First-principles data

rev-vdW-DF2 predicts that atomic C adsorbed on Ir(111) precovered with 5.8 O per nm² (1.03 nm² cell) has a net Bader charge on the adsorbate of -0.44 e, a work function change on adsorption of 0.05 eV and a highest harmonic wavenumber of the adsorbate of 608 cm-1.

rev-vdW-DF2 gives RuCl2(CO)3 adsorbed on Ru(0001) precovered with 7.9 O per nm² (1.02 nm² cell) a net Bader charge on the adsorbate of -0.70 e, a work function change on adsorption of -0.06 eV and a highest harmonic wavenumber of the adsorbate of 2039 cm-1.

rev-vdW-DF2 predicts that atomic H on CO-precovered Mo(321) (9.0 CO/nm²) (1.11 nm² surface supercell) (remark: the layer has a lower arrangement that the search missed; the search may have missed a lower arrangement of the layer) has a net Bader charge on the adsorbate of -0.41 e, a work function change on adsorption of -0.01 eV and a highest harmonic wavenumber of the adsorbate of 1217 cm-1.

rev-vdW-DF2 gives TaCl5 on the CH3-modified Al3Ta(110) slab (aluminum termination, initial CH3 surface density 7.2 per nm²) (1.4 nm² surface supercell) (remark: an adsorbed state may be short-lived; the layer has a lower arrangement that the search missed) a net Bader charge on the adsorbate of -0.10 e, a work function change on adsorption of 0.14 eV and a highest harmonic wavenumber of the adsorbate of 399 cm-1.

r2SCAN+rVV10 predicts that aniline adsorbed on Si(111), with one OH on each top Si atom (undissociated, 0.87 molecules/nm²) (remark: an idealized termination) has a net Bader charge on the adsorbate of 0.08 e and a vacuum level shift on adsorption of -0.25 eV.

rev-vdW-DF2 predicts that adsorbed O atom on the Si-terminated (110) surface of Mo3Si carrying 14.8 preadsorbed Si per nm² (1.35 nm² surface supercell) (remark: the surface itself rearranges; the layer has a lower arrangement that the search missed) has a net Bader charge on the adsorbate of -1.62 e, a work function change on adsorption of 0.02 eV and a highest harmonic wavenumber of the adsorbate of 664 cm-1.

rev-vdW-DF2 predicts that Ni(CO)4* on I-precovered Ni-terminated δ-Ni2Si(100) (cell axes ordered b < a < c, 4.8 I per nm²) (1.05 nm² surface supercell) (remark: the layer rearranges into a higher form than its reference, and a lower one may exist; it may split as it lands) has a net Bader charge on the adsorbate of -0.66 e, a work function change on adsorption of 0.25 eV and a highest harmonic wavenumber of the adsorbate of 2072 cm-1.

rev-vdW-DF2 gives CH3 adsorbed on Co/Si-terminated CoSi(100) precovered with 3.2 Me-amd per nm² (1.56 nm² cell, Me-amd: N,N'-dimethylacetamidinate) (remark: the layer has a lower arrangement that the search missed) a net Bader charge on the adsorbate of -0.68 e, a work function change on adsorption of -0.03 eV and a highest harmonic wavenumber of the adsorbate of 3100 cm-1.

r2SCAN+rVV10 gives SiMe4 adsorbed on bare β-Si3N4(0001) (undissociated, 0.67 molecules/nm²) (remark: the surface is metastable, as it has a lower form; at best metastable, as a reacted form is lower in r2SCAN+rVV10) a net Bader charge on the adsorbate of 0.05 e and a vacuum level shift on adsorption of -0.99 eV.

r2SCAN+rVV10 gives MeOH adsorbed on bare amorphous HfO2 (coverage 0.84 per nm², intact) (remark: one small patch, and a learned potential made the glass; at best metastable, as a reacted form is lower in r2SCAN+rVV10) a net Bader charge on the adsorbate of 0.04 e and a vacuum level shift on adsorption of -0.51 eV.

rev-vdW-DF2 predicts that Al(C2H5)3 on Al-terminated θ-CuAl2(001) with 6.2 preadsorbed I atoms per nm² (1.46 nm² surface supercell) has a net Bader charge on the adsorbate of -0.05 e, a work function change on adsorption of 0.19 eV and a highest harmonic wavenumber of the adsorbate of 2981 cm-1.

rev-vdW-DF2 gives CH3CC on the Al/Ni-terminated (110) surface of NiAl at an initial Al(CH3) coverage of 5.3 nm⁻² (0.94 nm² surface supercell) a net Bader charge on the adsorbate of -1.03 e, a work function change on adsorption of -0.25 eV and a highest harmonic wavenumber of the adsorbate of 2994 cm-1.